{"compound": "LaZnSn2Si", "space_group": "I4mm", "method": "r2SCAN meta-GGA", "enthalpy of formation [eV per atom]": -0.27}
{"compound": "Cd5STe3Se", "space_group": "P1", "method": "r2SCAN meta-GGA", "enthalpy of formation [eV per atom]": -0.64}
{"compound": "Mg₂CdHgS₃Se", "space_group": "Pm", "method": "MACE-MPA-0 (machine-learned potential)", "enthalpy of formation [eV per atom]": -0.89}
{"compound": "ordered In₀.₆Al₀.₄P", "space_group": "R3m", "method": "PET-OMat-S (machine-learned potential)", "enthalpy of formation [eV per atom]": -0.36}
{"compound": "IrRh3", "space_group": "Pm-3m", "method": "GGA-PBEsol", "enthalpy of formation [eV per atom]": -0.01}
{"compound": "HfThCl₈", "space_group": "I-4m2", "method": "r2SCAN+D3(BJ)+SOC", "remark": "doubtful: it includes the strain energy of another functional's geometry", "enthalpy of formation [eV per atom]": -2.29}
{"compound": "YIn₅O₉", "space_group": "Cm", "method": "DFT-LDA", "remark": "doubtful: it includes the strain energy of another functional's geometry", "enthalpy of formation [eV per atom]": -2.21}
{"compound": "LuHBrI", "space_group": "P6₃mc", "method": "r2SCAN+D3(BJ)", "enthalpy of formation [eV per atom]": -1.63}
{"compound": "VH₄O₂Br₂", "space_group": "C2/m", "method": "GGA-PBEsol", "remark": "not the ground state", "enthalpy of formation [eV per atom]": -1.04}
{"compound": "Ir₃InAl₂", "space_group": "P4/mmm", "method": "r2SCAN meta-GGA", "enthalpy of formation [eV per atom]": -0.74}
{"compound": "LaN₂", "space_group": "C2/c", "method": "r2SCAN meta-GGA", "enthalpy of formation [eV per atom]": -1.05}
{"compound": "BeInAlTeSe₃", "space_group": "P1", "method": "GGA-PBEsol", "enthalpy of formation [eV per atom]": -0.60}